{"formula": "ordered TiTa0.5Nb0.5CuRu", "sg": "Pmmm", "case": "SL with (m, n) = (1, 1)", "xc": "rSCAN", "remark": "doubtful: it includes the strain energy of another functional's geometry", "formation enthalpy [eV atom⁻¹]": -0.24}